At the PBE0 level, wurtzite lithium fluoride shows a theoretical E_g^dir of 10.72 eV and a crystallographic density D_x of 2.16 g/cc. In experiments on LiF (Fm-3m), the band gap is 14.0 eV. In experiments on LiF (halite type, Fm-3m), the density is 2.638 g/cm³ (X-ray density).
At the HSE06 level, KPt(CN)3 (space group C2, monoclinic) shows a theoretical E_g^dir of 4.65 eV and a theoretical E_g (with SOC) of 4.36 eV.
According to HSE06, SO2Cl2 (sulphuryl chloride) (space group Fdd2, orthorhombic) has a theoretical E_g^dir of 5.22 eV.
At the r²SCAN+rVV10 level, AgNbBr6 (space group R-3, rhombohedral) shows a theoretical E_g^dir of 1.25 eV.
According to HSE06, double perovskite LiLa2TaO6 has a theoretical E_g^dir of 5.64 eV.
At the HSE06+D3 level, PdIBr (space group P2_1, monoclinic) shows a theoretical E_g^dir of 1.43 eV, a crystallographic density D_x of 6.32 g/cc and a ΔE vs. competing phases of 10 meV per atom.
At the HSE06 level, Nb2O4(TeO3) (space group P2_12_12_1, orthorhombic) shows a theoretical E_g^dir of 4.07 eV and a theoretical E_g (with SOC) of 3.83 eV.
According to r²SCAN+rVV10, MoO3·H2O (space group Ama2, orthorhombic) has a theoretical E_g^dir of 1.73 eV.
At the HSE06 level, RbNbO2 (space group P6_3/mmc, hexagonal) shows a theoretical E_g^dir of 2.21 eV, a crystallographic density D_x of 6.51 g/cc and a ΔE vs. competing phases of 171 meV per atom.
At the r²SCAN level, orthorhombic perovskite ErRhO3 (remark: 4f levels left out) shows a theoretical E_g^dir of 1.31 eV.
At the HSE06 level, ordered KScSe1.5S0.5 (space group R3m, rhombohedral) shows a theoretical E_g^dir of 3.01 eV.
At the HSE06 level, LiNbO3 (LN) (space group Pna2_1, orthorhombic) shows a theoretical E_g^dir of 4.64 eV. In the lab, LiNbO3 (R3c) shows a smallest direct gap of 4.3 eV (single crystal, 298 K, direct transition).